MgLaCu2Al (I-4m2) was studied in vdW-DF3-opt2, where its formation energy from the elements equals -0.3 eV per atom.

Within DFT (r2SCAN), ordered Ba0.5Sr0.5Zn2 (P6/mmm, no. 191) is found to have a formation energy from the elements of -0.2 eV per atom.

Within MACE-MPA-0+D3(BJ) (machine-learned potential), K2Ca2PAs (P4mm, no. 99) is found to have a formation energy from the elements of -0.9 eV per atom.

TiAuAl2 (P4/mmm, no. 123) was studied in DFT (PBEsol), where its formation energy from the elements equals -0.5 eV per atom.

Within r2SCAN-L, Ti2Ni3 (C2/m, no. 12) is found to have a formation energy from the elements of -0.3 eV per atom.

Within r2SCAN+rVV10, SrRhO6I (P312, no. 149) is found to have a formation energy from the elements of -1.4 eV per atom.

Within rVV10, Ca3Tl3SeS2Cl3 (Cm) is found to have a formation energy from the elements of -1.7 eV per atom.

Sr2AlSbO6 (I4/m, no. 87) was studied in DFT (r2SCAN), where its formation energy from the elements equals -2.8 eV per atom.

Within SevenNet-l3i5 (machine-learned potential), ZrTi2CuO (I4/mcm, no. 140) is found to have a formation energy from the elements of -1.2 eV per atom.

In4AsBi3 (P-43m, no. 215) was studied in r2SCAN+D3(BJ) (remark: doubtful: it includes the strain energy of another functional's geometry), where its formation energy from the elements equals -0.1 eV per atom.

Li2BiSbTe4 (P2/m, no. 10) was studied in DFT (r2SCAN), where its formation energy from the elements equals -0.6 eV per atom.

Within r2SCAN+SOC, Ag2ZnSiS4 (I-4) (remark: doubtful: it includes the strain energy of another functional's geometry) is found to have a formation energy from the elements of -0.6 eV per atom.